First-principles data

Q: What does binary-encounter-Bethe (BEB) theory on Hartree-Fock orbitals with an ωB97M-V threshold give for gaseous MeCp (name: methylcyclopentadienyl radical) (remark: not checked against measurements; its ionization threshold is unsure)?
A: The total EI cross section (50 eV) is 12.7 Å², the total EI cross section (70 eV) is 13.4 Å², the total EI cross section (100 eV) is 13.0 Å², the total EI cross section (200 eV) is 10.3 Å², the total EI cross section (500 eV) is 6.02 Å² and the total EI cross section (1000 eV) is 3.65 Å².